DFT-PBEsol run on Fe₂PtPd₃Ir₂ in Pmmm finished: cell volume per atom = 13.8 Å³ per atom
BEEF-vdW run on Sc₂MnCuSi₄ in Amm2, biaxial ε_∥ = +2.4%, (001) plane finished: cell volume per atom = 15.1 Å³ per atom